Computed values

Calculations on Rh incorporated on the In sublattice (Rh<sub>In</sub>) in cubic indium oxide (charge +2, spin 1, on the In site with 6 O at a mean 2.18 Å, about Ci symmetry, nucleus: In with 6 O at 2.10 to 2.39 Å, 3.37 Å from the atom with the most spin, mean of 2 alike) with PBEsol on HSE06 geometries yield an e²Qq/h of ¹¹⁵In of -153 MHz and a spin density integrated over the atom's Voronoi cell of 0.010 electrons.